When VTiN [P3m1, no. 156] is calculated with HSE06, the E_form is -1.2 eV per atom.

We ran PET-OMAD-S (machine-learned potential) on KBC [P63/mmc, no. 194] (remark: without LO-TO splitting) and found that its ω_max(Γ) is 930 1/cm.

When Sc2SnO [R-3m] is calculated with PBEsol, the electron-phonon resistivity at 300 K is 22 μΩ cm.

We ran PBEsol on IrV2C [R3m, no. 160] and found that its mean atomic volume is 11 Å^3/atom.